Calculated properties

| compound | symmetry | method | alloy formation enthalpy from the Cm parent compounds TaNbAs4 and TaNbP4 [meV per atom] |
|---|---|---|---|
| Ta2Nb2As7P | P1 | HISS | 7.983 |